Computed values

BaPo(BO3)2 (R-3) was studied in DD-r²SCANH with spin-orbit coupling, where its excess of the smallest direct bandgap over the fundamental bandgap at the DD-r2SCANH level equals 0.00 eV.